Simulation summary

| compound | case | method | remark | segregation energy from a substitutional site in bulk RhAl (negative if bound) [eV] |
|---|---|---|---|---|
| Nb_Al at the Σ3 (111)[1-10] STGB in CsCl-type RhAl | solute on the roomiest Al site, 0.61 nm² of boundary per solute atom | DFT (r2SCAN) | not checked against measurements | -0.12 |